Simulation summary

Task: estimate the r²SCAN+U result for Fe3TiSn2(PO4)6 [No. 146].
Answer: 3d orbital population per Fe atom (occupied states) 5.6, occupied Fe 3d band center relative to the valence band maximum -6.69 eV, 3d orbital population per Ti atom (occupied states) 1.9, occupied Ti 3d band center relative to the valence band maximum -5.02 eV, 5s orbital population per Sn atom (occupied states) 1.6 and occupied Sn 5s band center relative to the valence band maximum -3.96 eV

Task: estimate the r²SCAN+rVV10 result for the barium silver bismuth selenide BaAgBiSe3 [No. 11].
Answer: hole effective mass along [010] 0.48 mₑ and a-axis hole effective mass 5.4 mₑ

Q: What does r²SCAN give for the barium platinum gallium oxide Ba2PtGaO6 [No. 166]?
A: The magnetic polarization J is 0.086 T and the spin polarisation P(EF) is -99 %.

Q: What does r²SCAN give for BaCuIrO6 [C2]?
A: The E_f is -1.21 eV/atom.